## tetragonal AgGaSnSiP4(213) surface in I-4
r2SCAN results
remark: may be polar
surface energy σ: 0.90 J/m^2

## monoclinic Ge3AsP(100) surface in C2/m
r2SCAN results
remark: may be polar
surface energy σ: 0.60 J/m^2

## Te7S2 in C2, (110) surface
r2SCAN+rVV10 results
surface energy σ: 0.23 J/m^2

## orthorhombic GeRu3O8(010) surface in Pmmm
r2SCAN results
surface energy σ: 1.52 J/m^2

## orthorhombic ThZrGe2NbN7(221) surface in Cmm2
r2SCAN results
remark: may be polar
surface energy σ: 1.34 J/m^2

## rhombohedral Nb3Mo2B12(01-14) surface in R-3m
r2SCAN results
surface energy σ: 2.46 J/m^2

## Ti3Mo in Immm, (100) surface
r2SCAN results
surface energy σ: 2.15 J/m^2

## tetragonal Ga4GeN5(130) surface in I-4
r2SCAN+rVV10 results
surface energy σ: 1.19 J/m^2